Calculated properties

At the RPBE at r2SCAN's lattice level, a pair made of Al at the Si position and Ge at the Si position in alpha-quartz silica (C1 geometry, q = -1) shows a mean distance from Al to 4 O neighbours (for the defect's Al) of 1.748 Å.